crystal & case & theory & remark & result \\
\hline
V_O near the a-Al2O3/a-In3GaZn2O8 interface & 2.6 Å into the amorphous In3GaZn2O8 from interface 1, at a site bonded to 3 In + 1 Zn & HISS & one site in one model; a metastable level in HSE06; the glass itself may hold the carrier; the defect moves or rebonds away from this site; not converged with the cell's size; a lower structure may be missing; the same calculation in HSE06 missed its lab check & transition level above valence band of amorphous In3GaZn2O8 (+2/+1) 2.74 eV \\
interstitial H near the interface of amorphous HfO2 on amorphous In3GaZn2O8 & 2.9 Å into the amorphous HfO2 from interface 2, bonded to 1 O at charge +1, bonded to 2 Hf + 1 Zn at charge -1 & r2SCAN & one site in one model; one charge is only metastable; its depth differs with its charge; the same calculation in HSE06 missed its lab check & transition level above valence band of amorphous In3GaZn2O8 (+1/-1) 2.56 eV \\